Ti in P6$_{3}$/mmc, osmium on the titanium site at the prism-plane a-type edge dislocation, slip vector 1/3⟨11-20⟩, slip plane (1$\bar{1}$00), dislocation line parallel to [0001], linear defect density 1 per 9.2 Å; PBEsol; d$_{NN}$(Os) in the bulk 2.58 Å; q_Löwdin(Os), bulk -0.09 e
Ir in Fm$\bar{3}$m, Os_Ir at the 1/2⟨110⟩ edge dislocation, b = 1/2⟨110⟩, ξ ∥ ⟨112⟩, (111) glide plane, defect repeated periodically every 9.4 Å along the line; PBEsol; d$_{NN}$(Os) in the bulk 2.69 Å; q_Löwdin(Os), bulk 0.18 e